Calculated properties

According to ωB97M-V//ωB97X-D3(BJ), the gas-phase formation of WH$_{4}$Cl$_{2}$ and HCl from WH$_{3}$Cl$_{3}$ and H$_{2}$ by protonolysis (remark: this method missed its lab check on transition metals' reaction enthalpies) has a H(products) − H(reactants) at 298 K of 90.9 kJ/mol, a reaction Gibbs free energy (T = 100 °C, p = 1 bar) of 77.4 kJ/mol, a reaction Gibbs free energy (T = 200 °C, p = 1 bar) of 74.0 kJ/mol, a reaction Gibbs free energy (T = 300 °C, p = 1 bar) of 70.7 kJ/mol and a reaction Gibbs free energy (T = 400 °C, p = 1 bar) of 67.5 kJ/mol.